Computed values

| Formula | Symmetry | Theory | Average volume per atom [Å³ per atom] |
|---|---|---|---|
| IrTeBr | P-3m1 | r2SCAN+rVV10 | 25.1 |
| Bi2AuO2I3 | Cmme | r2SCAN+rVV10 | 26.1 |